DFT results

Q: What does DFT-r2SCAN give for an O atom (bonded to 2 Ga and 1 Zn; 3.51 Å from the defect) at an O vacancy (charge 0; the missing O was bonded to 2 Ga and 2 Zn; nearest metals Ga at 1.2 Å, Zn at 1.8 Å, Zn at 1.9 Å, Ga at 2.6 Å and Ga at 2.9 Å) in amorphous InGaZnO4 of low density (5.53 g/cm³) (remark: not checked against measurements; a learned potential made the glass; with the core hole its sign may differ)?
A: The O 1s binding energy shift without final-state effects, relative to the O average in the defect-free film is 0.61 eV and the initial-state O 1s core-level binding energy shift relative to the same atom in the defect-free structure is 0.09 eV.

Task: estimate the ωB97X-D3(BJ) result for the gas-phase protolysis Mo(CH2CHCH2)Cp(CO)2 + HI → Mo(CH2CHCH2)I(CO)2 + CpH.
Answer: new Mo–I bond length in the first product 2.60 Å, Mayer bond order between the newly bonded Mo and I atoms in the first product 1.07, q_Hirshfeld(Mo) in product 1 0.42 e, new H–C bond length in the second product 1.11 Å and MBO of the newly formed H–C bond in product 2 0.92

Q: What does r²SCAN ΔSCF on r²SCAN+rVV10 geometries give for a surface Al atom (bonded to 3 N, and to N of the adsorbate; 0.1 Å below the adsorbate-free surface's top heavy atom) beside intact adsorbed N2 on bare AlN(10-10) (coverage 1.08 per nm²) (remark: its lab check passed, but had no case like this; its calibration, in a metal, may not carry over)?
A: The Al 2p3/2 BE (vs. E_vac of the adsorbate-free surface, one-point calibration to experiment) is 78.39 eV.

Q: What does LAK + Boltzmann transport with a constant mean free path give for RuYB2 (Pnma) (r²SCAN meta-GGA geometry, axes labelled c, a, b from longest to shortest) (remark: not checked against measurements)?
A: The orbital magnetoresistance with the field perpendicular to the current (three-axis average, field × mean free path = 100 T nm) is 2.0 %, the orbital magnetoresistance with the field perpendicular to the current (three-axis average, field × mean free path = 1000 T nm) is 62 %, the longitudinal orbital magnetoresistance Δρ/ρ at Bℓ = 100 T nm, averaged over three axes is 1.0 % and the longitudinal orbital magnetoresistance Δρ/ρ at Bℓ = 1000 T nm, averaged over three axes is 19 %.